DFT results

Crystal; Space group; Method; Imaginary part of the dielectric constant due to interband transitions at 0.5 eV; Imaginary part of the dielectric constant due to interband transitions at 0.75 eV; Imaginary part of the dielectric constant due to interband transitions at 1 eV; Imaginary part of the dielectric constant due to interband transitions at 1.25 eV; Imaginary part of the dielectric constant due to interband transitions at 1.5 eV; Imaginary part of the dielectric constant due to interband transitions at 2 eV
TaMn2FeC; P4/mmm; DFT (r2SCAN); 18; 17; 21; 19; 22; 27
Zr2Cu3Zn4; Fmmm; DFT (r2SCAN); 70; 59; 50; 40; 36; 27